r2SCAN meta-GGA predicts that CrCoPt6 in P4mm, No. 99 (-2% (001) biaxial strain) has a (001) out-of-plane strain of 2.192 %.
r2SCAN meta-GGA gives CoNi3Ge2 in P4mm, No. 99 (+2.4% (001) biaxial strain) a (001) out-of-plane strain of -2.163 %.
r2SCAN meta-GGA gives Rh3Ni3Ru2Al8 in P4/mmm, No. 123 (-0.5% (001) biaxial strain) a (001) out-of-plane strain of 0.432 %.
HSE06 hybrid DFT predicts that BaMoS4 in I4_1/a, No. 88 (+0.8% (001) biaxial strain) has a (001) out-of-plane strain of -0.848 %.
r2SCAN meta-GGA predicts that CrPt2In in P4/mmm, No. 123 (-2.4% (001) biaxial strain) has a (001) out-of-plane strain of 2.729 %.
DFT (PBEsol) predicts that CuAu-ordered GaP0.5As0.5 in P-4m2, No. 115 (-2% (001) biaxial strain) has a (001) out-of-plane strain of 1.765 %.
r2SCAN meta-GGA predicts that V5Ru4Co in P4/mmm (-2.25% biaxial strain in the (001) plane) has a (001) out-of-plane strain of 2.810 %.
r2SCAN meta-GGA gives HfCuIr2Co2Al2 in P-4m2 (-1.5% biaxial strain in the (001) plane) a (001) out-of-plane strain of 1.899 %.
r2SCAN meta-GGA gives In2SnS in I-42d (+3% biaxial strain in the (001) plane) a (001) out-of-plane strain of -3.477 %.
HSE06 hybrid DFT gives CuPN2 in I-42d, No. 122 (+1.2% (001) biaxial strain) a (001) out-of-plane strain of -1.233 %.
HSE06 hybrid DFT predicts that NaAuC2 in P4/mmm, No. 123 (-1% (001) biaxial strain) has a (001) out-of-plane strain of 0.014 %.
r2SCAN meta-GGA predicts that ordered Mg2Sc3Hf0.5Zr0.5 in I4/mmm, No. 139 (+2% (001) biaxial strain) has a (001) out-of-plane strain of -2.834 %.
DFT (PBEsol) gives SmAg2Ge2 in I4/mmm, No. 139 (-1% (001) biaxial strain) a (001) out-of-plane strain of 0.945 %.
HSE06 hybrid DFT predicts that N-Nb2O5 (+2% (001) biaxial strain) has a (001) out-of-plane strain of -0.881 %.
DFT (PBEsol) gives UPd2Si2 in I4/mmm, No. 139 (+2.4% (001) biaxial strain) a (001) out-of-plane strain of -2.430 %.
DFT (PBEsol) gives MnAl3 in P42/mnm (-0.8% biaxial strain in the (001) plane) a (001) out-of-plane strain of 1.025 %.
DFT (PBEsol) predicts that VMnAl2 in P4/mmm, No. 123 (-3% (001) biaxial strain) has a (001) out-of-plane strain of 4.407 %.
DFT (PBEsol) gives TaAg8 in I4/mmm, No. 139 (+0.8% (001) biaxial strain) a (001) out-of-plane strain of -1.364 %.
r2SCAN meta-GGA predicts that Ca2FeO3Cl in P4/nmm, No. 129 (+2% (001) biaxial strain) has a (001) out-of-plane strain of -2.047 %.
r2SCAN meta-GGA gives TiPt2Al in P4/mmm, No. 123 (-2% (001) biaxial strain) a (001) out-of-plane strain of 2.554 %.
r2SCAN meta-GGA predicts that CuSnSb2 in I-42d (-1.5% biaxial strain in the (001) plane) has a (001) out-of-plane strain of 2.283 %.
DFT (PBEsol) predicts that MnCuZn6 in P4/mmm (+1% biaxial strain in the (001) plane) has a (001) out-of-plane strain of -1.382 %.
r2SCAN meta-GGA gives PtPd5As in P4/mmm, No. 123 (+1.5% (001) biaxial strain) a (001) out-of-plane strain of -1.811 %.
r2SCAN meta-GGA gives Ca2SnPbAsP in P4mm, No. 99 (+3% (001) biaxial strain) a (001) out-of-plane strain of -1.142 %.
r2SCAN meta-GGA gives Nb5Te4 in I4/m (-1% biaxial strain in the (001) plane) a (001) out-of-plane strain of 1.274 %.
r2SCAN meta-GGA gives Hf3ZrO8 in P-4m2 (-2% biaxial strain in the (001) plane) a (001) out-of-plane strain of 0.981 %.
HSE06 hybrid DFT predicts that KAlSiO4 in I-4, No. 82 (-1% (001) biaxial strain) has a (001) out-of-plane strain of 0.849 %.
DFT (PBEsol) predicts that UMn2Ge2 in I4/mmm, No. 139 (+2.4% (001) biaxial strain) has a (001) out-of-plane strain of -2.485 %.
r2SCAN meta-GGA gives ordered Ta0.5Nb0.5W3 in P4/mmm, No. 123 (+2% (001) biaxial strain) a (001) out-of-plane strain of -1.376 %.
DFT (PBEsol) gives Mn2FeAl3 in P4/mmm, No. 123 (+2% (001) biaxial strain) a (001) out-of-plane strain of -2.394 %.
DFT (PBEsol) gives Fe5CoNi2 in I4/mmm, No. 139 (-2% (001) biaxial strain) a (001) out-of-plane strain of 1.859 %.
r2SCAN meta-GGA predicts that Sr3Zn in P4/mmm, No. 123 (+1% (001) biaxial strain) has a (001) out-of-plane strain of -0.976 %.